First-principles data

DFT (r2SCAN) run on low-density a-InGaZnO4 model with ρ = 5.53 g·cm⁻³, H atom (neighbours Zn at 1.62 Å (which has 3 O), Zn at 1.69 Å (3 O); nearest O at 2.75 and 2.84 Å) at an O vacancy holding one H (charge 0; as H on metal; the missing O was bonded to 1 In and 2 Zn; nearest metals Zn at 1.3 Å, Zn at 2.1 Å, In at 2.1 Å, Ga at 3.1 Å and Zn at 3.7 Å) (remark: a learned potential made the glass; it may ionize in a larger cell; this form is never the stable one in HSE06) finished: s-orbital spin population in the atom's PAW sphere = 0.025 electrons